First-principles data

atomic Br adsorbed on Si-terminated C54-TiSi2(111) by detailed balance with unit sticking on rev-vdW-DF2 (remark: this method missed its lab check on binding energies) -> log10(k_des/s⁻¹) at 200 °C -16.2, log10(k_des/s⁻¹) at 300 °C -11.0, log10(k_des/s⁻¹) at 400 °C -7.3
C2H2/Mo5Si3(110) (Si-terminated) by detailed balance with unit sticking on optB88-vdW//rev-vdW-DF2 (remark: the same calculation in rev-vdW-DF2 missed its lab check on binding energies) -> log10(k_des/s⁻¹) at 200 °C -10.1, log10(k_des/s⁻¹) at 300 °C -5.4, log10(k_des/s⁻¹) at 400 °C -2.0
C2H6 on Al/Sc-terminated Al3Sc(111) by detailed balance with unit sticking on r2SCAN+rVV10//rev-vdW-DF2 (remark: the same calculation in rev-vdW-DF2 missed its lab check on binding energies) -> log10(k_des/s⁻¹) at 200 °C 11.5, log10(k_des/s⁻¹) at 300 °C 11.9, log10(k_des/s⁻¹) at 400 °C 12.1
TaBr3/Al3Ta(110) (Al-terminated) by detailed balance with unit sticking on r2SCAN+rVV10//rev-vdW-DF2 (remark: the same calculation in rev-vdW-DF2 missed its lab check on binding energies) -> log10(k_des/s⁻¹) at 200 °C -24.0, log10(k_des/s⁻¹) at 300 °C -16.6, log10(k_des/s⁻¹) at 400 °C -11.5
HI adsorbate on Ni(111) by detailed balance with unit sticking on rev-vdW-DF2 (remark: this method missed its lab check on binding energies; some starts fell apart, so it may be short-lived) -> log10(k_des/s⁻¹) at 200 °C 8.7, log10(k_des/s⁻¹) at 300 °C 9.7, log10(k_des/s⁻¹) at 400 °C 10.3
cod adsorbed on Ru(0001), cod: 1,5-cyclooctadiene by detailed balance with unit sticking on rev-vdW-DF2 (remark: this method missed its lab check on binding energies) -> log10(k_des/s⁻¹) at 200 °C -7.3, log10(k_des/s⁻¹) at 300 °C -2.7, log10(k_des/s⁻¹) at 400 °C 0.5
N2O adsorbate on Rh(111) by detailed balance with unit sticking on rev-vdW-DF2 (remark: this method missed its lab check on binding energies) -> log10(k_des/s⁻¹) at 200 °C 10.1, log10(k_des/s⁻¹) at 300 °C 11.2, log10(k_des/s⁻¹) at 400 °C 11.9
c-C5H6 adsorbate on the (111) facet of Mo by detailed balance with unit sticking on optB88-vdW//rev-vdW-DF2 (remark: the same calculation in rev-vdW-DF2 missed its lab check on binding energies) -> log10(k_des/s⁻¹) at 200 °C -5.7, log10(k_des/s⁻¹) at 300 °C -1.6, log10(k_des/s⁻¹) at 400 °C 1.2
SiH3Cl adsorbed on Si-terminated MnP-type RhSi(011) (axes b < a < c) by detailed balance with unit sticking on optB88-vdW//rev-vdW-DF2 (remark: the same calculation in rev-vdW-DF2 missed its lab check on binding energies; some starts fell apart, so it may be short-lived) -> log10(k_des/s⁻¹) at 200 °C 10.4, log10(k_des/s⁻¹) at 300 °C 11.3, log10(k_des/s⁻¹) at 400 °C 11.9
Si(CH3)3(OC(CH3)(CHC(CH3)(O)))* on Cu(111) by detailed balance with unit sticking on rev-vdW-DF2 (remark: this method missed its lab check on binding energies) -> log10(k_des/s⁻¹) at 200 °C 8.3, log10(k_des/s⁻¹) at 300 °C 10.1, log10(k_des/s⁻¹) at 400 °C 11.3
CH2NH/Mo3Si(110) (Si-terminated) by detailed balance with unit sticking on rev-vdW-DF2 (remark: this method missed its lab check on binding energies) -> log10(k_des/s⁻¹) at 200 °C 0.6, log10(k_des/s⁻¹) at 300 °C 3.6, log10(k_des/s⁻¹) at 400 °C 5.7
SiCl3F on Ni/Si-terminated NiSi(111) by detailed balance with unit sticking on rev-vdW-DF2 (remark: this method missed its lab check on binding energies) -> log10(k_des/s⁻¹) at 200 °C 12.5, log10(k_des/s⁻¹) at 300 °C 13.0, log10(k_des/s⁻¹) at 400 °C 13.4
MeCpH adsorbed on Ir(211), MeCpH: 1-methylcyclopentadiene by detailed balance with unit sticking on rev-vdW-DF2 (remark: this method missed its lab check on binding energies) -> log10(k_des/s⁻¹) at 200 °C -16.6, log10(k_des/s⁻¹) at 300 °C -10.5, log10(k_des/s⁻¹) at 400 °C -6.1
CH2CCHCCH on Al/Rh-terminated RhAl(110) by detailed balance with unit sticking on rev-vdW-DF2 (remark: this method missed its lab check on binding energies) -> log10(k_des/s⁻¹) at 200 °C -14.7, log10(k_des/s⁻¹) at 300 °C -8.6, log10(k_des/s⁻¹) at 400 °C -4.4
SiF3CH3 adsorbate on Ru/Si-terminated RuSi(110) in the CsCl structure by detailed balance with unit sticking on rev-vdW-DF2 (remark: this method missed its lab check on binding energies) -> log10(k_des/s⁻¹) at 200 °C 13.0, log10(k_des/s⁻¹) at 300 °C 13.3, log10(k_des/s⁻¹) at 400 °C 13.5
SiBr2Cl2 surface species on an MoSi2(112) slab (tetragonal, Si-terminated) by detailed balance with unit sticking on rev-vdW-DF2 (remark: this method missed its lab check on binding energies) -> log10(k_des/s⁻¹) at 200 °C 12.4, log10(k_des/s⁻¹) at 300 °C 13.1, log10(k_des/s⁻¹) at 400 °C 13.5